| Formula | System | Theory | Bond length r(Ru–O) to the ligand's carboxyl group [angstrom] | Shortest Ru–OH2 bond length [angstrom] | Longest Ru–O(H2O) bond [angstrom] |
|---|---|---|---|---|---|
| [Ru(C7H5O2)(H2O)5]²⁺ in aqueous solution | octahedral, doublet, ligand bound by 1 carboxyl O; ligand, in any protonation state: benzoate | B3LYP-D4/C-PCM with no outer waters | 1.977 | 2.036 | 2.105 |
| [Ru(C2H3O2)2(H2O)4]+ (solvent: water) | octahedral, doublet, ligand bound by 2 carboxyl O; ligand, in any protonation state: acetate | B3LYP-D4/C-PCM with no outer waters | 1.992 | 2.079 | 2.121 |